According to r2SCAN, Al7AuSc8 in #227 (well-separated dopants) has a shortest Au···Au pair distance d_min of 5.857 Å.
According to r2SCAN, Pt9AuHg2P2 in Cmmm (middle pair) has a shortest Au···Au pair distance d_min of 3.957 Å.